Simulation summary

| crystal | space group | functional | result |
|---|---|---|---|
| PtTe | P42/mmc | r2SCAN+rVV10 | resistivity–mean free path product along the worst axis 245 ×10⁻¹⁶ Ω m² |
| Ta2VIr | P42/mmc | r2SCAN | resistivity–mean free path product along the worst axis 17.2 ×10⁻¹⁶ Ω m² |
| Ca6As2NS | P21/c | r2SCAN | resistivity–mean free path product along the worst axis 170 ×10⁻¹⁶ Ω m²; current spin polarisation P 89 % |
| Y6Mg5Bi | Immm | r2SCAN | resistivity–mean free path product along the worst axis 39.2 ×10⁻¹⁶ Ω m² |
| BaCa6Mg6 | Immm | r2SCAN | resistivity–mean free path product along the worst axis 21.7 ×10⁻¹⁶ Ω m² |
| BaCuGe2 | R-3m | r2SCAN | resistivity–mean free path product along the worst axis 27.7 ×10⁻¹⁶ Ω m² |
| AgInAlSe4 | I-4 | r2SCAN+rVV10 | resistivity–mean free path product along the worst axis 30.4 ×10⁻¹⁶ Ω m²; current spin polarisation P -25 % |
| Ca2CuAl | Amm2 | r2SCAN | resistivity–mean free path product along the worst axis 30.4 ×10⁻¹⁶ Ω m² |
| Sc7SnS5 | Cmcm | r2SCAN | resistivity–mean free path product along the worst axis 28.8 ×10⁻¹⁶ Ω m² |
| Ni6SnTe2 | I4mm | r2SCAN | resistivity–mean free path product along the worst axis 48.2 ×10⁻¹⁶ Ω m²; current spin polarisation P 13 % |
| ScFePd6 | P4/mmm | r2SCAN | resistivity–mean free path product along the worst axis 17.0 ×10⁻¹⁶ Ω m²; current spin polarisation P 29 % |
| Ca2AgOsO6 | R3 | r2SCAN | resistivity–mean free path product along the worst axis 146 ×10⁻¹⁶ Ω m²; current spin polarisation P 100 % |
| LaRu2Si2 | I4/mmm | r2SCAN | resistivity–mean free path product along the worst axis 24.7 ×10⁻¹⁶ Ω m² |
| LiBa4Tl3 | R-3m | r2SCAN | resistivity–mean free path product along the worst axis 106 ×10⁻¹⁶ Ω m² |
| Ca2Ag4F9 | C2/c | r2SCAN | resistivity–mean free path product along the worst axis 327 ×10⁻¹⁶ Ω m²; current spin polarisation P -100 % |
| LaCu2 | P6/mmm | r2SCAN | resistivity–mean free path product along the worst axis 15.8 ×10⁻¹⁶ Ω m² |